Computed values

Formula & Symmetry & System & Theory & Remark & Result & measured \\
\hline
ordered Ge0.5Sn0.5O2(010) slab & Cmmm & t_film = 10.0 Å & r2SCAN meta-GGA & - & electron affinity 5.96 eV & - \\
ReRu(10-10) slab & P-3m1 & t_film = 7.1 Å & DFT (PBE) & - & specific surface energy 2.92 J m⁻² & - \\
Al2ZrO5 & Cmcm & - & r2SCAN meta-GGA & - & electron effective mass 1.45 mₑ & - \\
B27 TiSi & - & Ta_Ti center, dopant: Ta, 6.25% & DFT (PBE) & - & lattice parameter a 6.530 Å; cell parameter along the b axis 3.649 Å; unit cell dimension c 5.013 Å; average bond length at the dopant site (7 nearest neighbors) 2.653 Å; ΔV_atom/V_atom 0.135 % & - \\
ordered Zn0.25Hg0.75S0.5Te0.5 & P3m1 & - & DFT (PBEsol) & - & formation energy -0.25 eV per atom & - \\
PtTe & R-3m & Bi_Te center, sublattice concentration 1/14 & DFT-LDA & doubtful: it includes the strain energy of another functional's geometry & energy of substitution 0.33 eV & - \\
C40 TaSi2 & P6422 & (0001) surface, 4.4 Å film & DFT (PBE) & - & work function 4.33 eV & TaSi2 (P6222): work function = 4.71 eV (298 K) \\
Hf2NbN3 & P-3m1 & - & DFT (PBE) & - & lattice parameter a 3.180 Å; unit cell dimension c 7.794 Å & - \\
Ti3Nb2N5(001) slab & Immm & t_film = 15.2 Å & DFT (PBEsol) & - & mean distance to the closest neighbouring atom 2.083 Å; film thickness measured between the outermost atomic centers 13.59 Å; closest atom–atom distance 2.042 Å & - \\
TiTaSi4 & F222 & Mo_Ti center, sublattice concentration 1/6 & DFT (PBE) & - & energy of substitution 0.77 eV & - \\
rock salt SnTe(001) slab & Fm-3m & t_film = 9.4 Å & DFT (PBE) & doubtful: it includes the strain energy of another functional's geometry & specific surface energy 0.19 J m⁻² & - \\
Ga2AlAs3 & Cm & neutral Ga_As center (next to 1 Al and 3 Ga), supercell size: 30 atoms, reference: pure elements & DFT (PBEsol) & doubtful & E_form 2.17 eV & - \\